First-principles data

## VTi5C5 (C2/m, #12), Pd_{i}
DFT (r2SCAN) results
binding energy of one added Pd atom: -3.52 eV
volume that one added Pd atom takes up: 12.8 Å³
change of the cell's net moment with one Pd atom added: 0.00 μB

## YAlO3 (P63cm), (10-10) surface
DFT (r2SCAN) results
surface energy: 1.05 J/m²

## Eu2CoAl4Si2 (I4/mmm)
DFT (r2SCAN) results
largest atomic moment: 6.74 μB
magnetisation: 0.00 T
size of the spin polarisation at Fermi level: 0.00 %
lead of parallel spins over the best other order: -9 meV per magnetic atom

## In3Ag2Rb (Cmcm, #63)
DFT (r2SCAN) results
formation energy: -0.15 eV per atom

## A15 V3Ge (Pm-3n, #223)
DFT (r2SCAN) results
shear modulus: 67 GPa
Young's modulus: 181 GPa

## TaZrB4 (P6/mmm, #191)
DFT (r2SCAN) results
shear modulus: 230 GPa
Young's modulus: 541 GPa

## LuAM (P21/c, #14), Mg_{i}
DFT (r2SCAN) results
voltage for one added Mg atom: -1.24 V
volume that one added Mg atom takes up: 7.2 Å³
change of the cell's net moment with one Mg atom added: 0.00 μB

## Ta5Os (C2/m), (310) surface
DFT (r2SCAN) results
surface energy: 2.81 J/m²

## L12 TaRh3 (Pm-3m), (110) surface
DFT (r2SCAN) results
work function: 4.26 eV

## Zr3Gd4O12 (P-1, #2)
DFT (r2SCAN) results
formation energy: -3.77 eV per atom

## TaNiGe (Pnma)
DFT (r2SCAN) results
shear modulus: 84 GPa
Young's modulus: 223 GPa

## Ta24Y7LuN48 (Cm, #8)
r²SCANh results
calculated band gap: 1.39 eV

## SnIrMg2 (P63/mmc, #194)
DFT (r2SCAN) results
bulk modulus: 103 GPa

## RuMgP (Pnma, #62)
DFT (r2SCAN) results
formation energy: -0.69 eV per atom

## monoclinic cobalt metagermanate
DFT (r2SCAN) results
elongation of the equilibrium shape: 1.32
flatness of the equilibrium shape: 1.099
share of the equilibrium shape on its main form of face: 53 %
mean surface energy of the equilibrium shape: 0.98 J/m²
formation energy of a 5 nm particle: -1.446 eV per atom

## AlSr2O3Br (P21/c, #14)
hybrid DFT (HSE06) results
calculated least direct gap: 5.18 eV
calculated band gap with spin-orbit coupling: 5.06 eV

## GaMg (I41/a, #88)
DFT (r2SCAN) results
formation energy: -0.17 eV per atom
expt.: formation enthalpy = -26 kJ/mol (referred to solid Mg and solid Ga)

## TiTl2Ge3O9 (P63/m, #176)
hybrid DFT (HSE06) results
calculated band gap: 4.13 eV

## VBa2S4 (Pnma, #62)
r²SCAN, with faces that a learned potential relaxed and DFT didn't results
formation energy of a 5 nm particle, from slabs that a learned potential relaxed and DFT didn't: -1.786 eV per atom

## D019 Fe3Sn (P63/mmc)
DFT (r2SCAN) results
bulk modulus: 116 GPa

## SrSm2FeSe5 (I4/mcm), (102) surface
DFT (r2SCAN) results
surface energy: 0.44 J/m²

## Sn5S6(33-1) (C2/m, #12)
r²SCAN+rVV10 results
surface energy: 0.34 J/m²

## Ag2TeBr6 (P21/c, #14)
r²SCAN+rVV10 results
shear modulus: 7 GPa
Young's modulus: 18 GPa

## Hf7Sr2O16 (R-3, #148)
DFT (r2SCAN) results
depth of the self-trapped hole's level: 1.81 eV
hole self-trapping energy: 0.62 eV